{"compound": "Sb on B's site in free-standing monolayer h-BN", "method": "HSE", "remark": "such sites, shapes and spins missed their lab check", "net spin moment (charge 0) [μB]": 0.0, "distance from the Sb atom to its nearest neighbour, N (charge 0) [Å]": 2.00, "Bader charge of the Sb atom (charge 0) [e]": 1.71, "net spin moment (charge -1) [μB]": 1, "distance from the Sb atom to its nearest neighbour, N (charge -1) [Å]": 2.05, "Bader charge of the Sb atom (charge -1) [e]": 1.12}